{"formula": "LiTaO2", "sg": "#194", "case": "temperature: 300", "xc": "DFT-r2SCAN", "lattice thermal conductivity along the c axis at room temperature (BTE, r2SCAN) [W m-1 K-1]": 8.03}
{"formula": "LiTiCoSi", "sg": "#216", "case": "temperature: 300", "xc": "DFT-r2SCAN", "lattice thermal conductivity along the c axis at room temperature (BTE, r2SCAN) [W m-1 K-1]": 32.65}
{"formula": "ZnBe2O3", "sg": "I-4m2", "case": "temperature: 300", "xc": "DFT-r2SCAN", "lattice thermal conductivity along the c axis at room temperature (BTE, r2SCAN) [W m-1 K-1]": 27.12}
{"formula": "zinc-blende GeC", "sg": "F-43m", "case": "temperature: 300", "xc": "DFT-r2SCAN", "lattice thermal conductivity along the c axis at room temperature (BTE, r2SCAN) [W m-1 K-1]": 287.06, "r2SCAN gain in phonon thermal conductivity at room temperature with all elements monoisotopic [%]": 308.1}